Computed values

We ran LDA on CdZn3SSe3 (R3m, no. 160) and found that its θ_D from elastic constants is 263.3 K.
We ran PET-OMat-S (machine-learned potential) on TlFeO3 (R-3c, no. 167) and found that its θ_D from elastic constants is 368.0 K.
When SiGe (Imm2, no. 44) is calculated with PBE, the θ_D from elastic constants is 391.1 K.
When Al4P2AsSb (P-42m, no. 111) is calculated with PBEsol, the θ_D from elastic constants is 398.3 K.
When chalcopyrite magnesium silicon phosphide (I-42d, no. 122) is calculated with PBEsol, the θ_D from elastic constants is 451.7 K.
We ran r²SCAN on YSc2GaN4 (R-3m) and found that its θ_D from elastic constants is 642.0 K.
When In4Al4NP7 (Cm) is calculated with SevenNet-0 (machine-learned potential), the θ_D from elastic constants is 326.1 K.
We ran PET-OMat-S (machine-learned potential) on In3P2As (Imm2, no. 44) and found that its θ_D from elastic constants is 270.4 K.